First-principles data

| Formula | Symmetry | System | Theory | Lattice parameter a [Å] | Lattice constant b [Å] | Unit-cell parameter c [Å] | Density ρ [g/cm3] | ⟨d_NN⟩ [Å] |
|---|---|---|---|---|---|---|---|---|
| magnesium vanadium fluoride (MgVF6) | C2/m | C2/m chemical order, 100% hetero-pairs | HSE06 | 9.193 | 5.443 | 5.290 | 2.898 | 1.851 |